{"formula": "hydroxylated α-cristobalite SiO2(101) (single silanols, 4.9 OH/nm²)", "case": "band of the bend of CH bonded to two C and Hf (the 6th highest in wavenumber of 6 such; 6 modes per cell) at the reacting site after the step O-H* + HfCp2Cl2 → O-Hf(C5H5)2Cl* + HCl, 1.6 nm² cell", "xc": "DFT (PBEsol)", "remark": "such values missed their lab check in r2SCAN+rVV10; the product may have lower forms", "harmonic wavenumber (intensity-weighted mean) [cm-1]": 813}